Relaxed structures from a DFT study of B on Ga's site next to In on Ga's site in GaN (P63mc)

They can include metastable forms, forms that only their symmetry keeps from distorting, and reference structures, such as a clean host or a free molecule. Many lattices were held, and may come from another functional. Learned potentials proposed many of the starting structures, and made any amorphous part.

A supercell with the defect (1 B, 76 Ga, 1 In and 78 N atoms), relaxed in r2SCAN:
156
Lattice="11.1438 -2.7574 5.1846 -1.592 -8.2721 10.3692 6.3679 -5.5148 -10.3692" pbc="T T T"
N 7.954 -6.431 -8.42
Ga 6.372 -7.361 -7.772
N 4.791 -4.584 -5.876
N 6.377 -7.362 -5.817
N 9.57 -7.345 -5.831
N 12.789 -7.349 -5.819
Ga 6.36 -9.198 -5.16
Ga 4.782 -6.421 -5.209
Ga 7.969 -6.42 -5.212
Ga 11.172 -6.434 -5.188
N 4.766 -6.42 -3.255
N 7.967 -6.426 -3.256
N 6.345 -9.207 -3.181
N 9.561 -9.187 -3.247
N 12.742 -9.192 -3.231
N 15.929 -9.196 -3.228
N 11.151 -6.434 -3.233
N 3.181 -3.667 -3.243
N 6.367 -3.679 -3.233
Ga 15.951 -7.336 -2.665
Ga 4.744 -10.184 -2.568
Ga 7.983 -10.125 -2.619
Ga 11.149 -10.107 -2.592
Ga 14.334 -10.108 -2.592
Ga 9.552 -7.351 -2.602
Ga 12.744 -7.353 -2.596
Ga 6.363 -7.328 -2.624
Ga 4.768 -4.586 -2.595
Ga 7.959 -4.594 -2.59
N 8.084 -10.178 -0.692
N 6.356 -7.24 -0.687
N 6.126 -12.733 -0.557
N 4.648 -10.458 -0.598
N 11.171 -10.113 -0.64
N 14.339 -10.114 -0.639
N 3.214 -7.412 -0.636
N 9.55 -7.353 -0.643
N 12.741 -7.354 -0.641
N 4.752 -4.563 -0.64
N 7.966 -4.577 -0.636
N 11.141 -4.59 -0.632
N 3.143 -1.791 -0.636
B 4.732 -11.969 -0.017
Ga 7.9 -11.964 -0.004
Ga 11.118 -11.954 -0.008
Ga 14.325 -11.954 0.005
In 6.32 -9.253 -0.021
Ga 9.586 -9.197 -0.002
Ga 12.753 -9.193 0.002
Ga 4.76 -6.403 -0.002
Ga 7.966 -6.413 0
Ga 11.147 -6.434 -0.003
Ga 14.338 -6.432 -0.018
Ga 6.364 -3.673 0.001
Ga 3.161 -3.645 0.002
Ga 1.535 -0.856 0.001
N 4.765 -11.947 1.675
N 11.135 -11.952 1.946
N 7.952 -11.944 1.946
N 1.599 -6.438 1.95
N 9.56 -14.71 1.955
N 14.332 -11.964 1.966
N 3.178 -9.199 1.951
N 9.555 -9.191 1.953
N 12.745 -9.198 1.957
N 4.776 -6.43 1.953
N 7.96 -6.428 1.957
N 11.146 -6.436 1.951
N 3.178 -3.671 1.956
N 6.37 -3.677 1.954
N 9.556 -3.658 1.975
N 6.365 -9.191 2.093
Ga 6.327 -12.844 2.513
Ga 9.542 -12.869 2.585
Ga 12.724 -12.871 2.59
Ga 4.758 -10.156 2.555
Ga 7.975 -10.116 2.619
Ga 11.148 -10.113 2.591
Ga 14.339 -10.122 2.59
Ga 3.188 -7.361 2.591
Ga 9.553 -7.352 2.593
Ga 12.74 -7.356 2.588
Ga 6.367 -7.334 2.622
Ga 1.591 -4.601 2.599
Ga 4.774 -4.589 2.59
Ga 7.967 -4.586 2.599
Ga 11.144 -4.598 2.595
Ga 3.183 -1.829 2.586
Ga 6.38 -1.839 2.596
N 6.348 -12.855 4.489
N 9.543 -12.871 4.538
N 12.704 -12.876 4.538
N 1.584 -10.104 4.547
N 4.767 -10.13 4.52
N 11.15 -10.113 4.545
N 3.186 -7.353 4.547
N 9.554 -7.351 4.547
N 12.743 -7.368 4.543
N 4.787 -4.589 4.545
N 11.146 -4.607 4.544
N 14.543 -15.528 4.635
N 7.972 -10.113 4.564
N 6.375 -7.329 4.569
N 1.59 -4.599 4.56
N 7.994 -4.559 4.553
Ga 12.808 -14.701 5.185
Ga 4.775 -11.953 5.184
Ga 7.947 -11.958 5.169
Ga 11.129 -11.953 5.183
Ga 14.314 -12.036 5.187
Ga 3.186 -9.197 5.177
Ga 6.363 -9.19 5.161
Ga 9.559 -9.189 5.192
Ga 12.755 -9.216 5.18
Ga 1.584 -6.446 5.19
Ga 4.773 -6.427 5.195
Ga 7.974 -6.412 5.193
Ga 11.151 -6.443 5.185
Ga 3.191 -3.67 5.174
Ga 6.383 -3.671 5.188
Ga 9.6 -3.636 5.193
N 12.74 -14.703 7.134
N 7.954 -11.955 7.126
N 11.137 -11.951 7.135
N 3.183 -9.196 7.132
N 6.36 -9.192 7.122
N 9.553 -9.19 7.142
N 1.566 -6.456 7.147
N 4.764 -6.434 7.149
N 7.959 -6.432 7.144
N 11.147 -6.439 7.139
Ga 9.546 -12.866 7.778
Ga 12.725 -12.867 7.779
Ga 1.583 -10.099 7.776
Ga 4.775 -10.109 7.776
Ga 7.953 -10.112 7.76
Ga 11.147 -10.113 7.769
Ga 3.168 -7.36 7.779
Ga 6.363 -7.356 7.776
Ga 9.552 -7.35 7.778
Ga -0.051 -7.329 7.824
N 4.773 -10.106 9.733
N 7.954 -10.108 9.713
N 11.145 -10.113 9.718
N 3.14 -7.368 9.733
N 6.356 -7.357 9.736
N 9.551 -7.351 9.731
Ga 9.549 -9.196 10.341
Ga 7.962 -11.932 10.382
Ga 11.14 -11.94 10.384
Ga 3.175 -9.196 10.372
Ga 6.373 -9.196 10.38
N 11.136 -11.927 12.344
N 6.391 -9.203 12.344
N 9.545 -9.209 12.272
Ga 8.001 -10.093 13.013
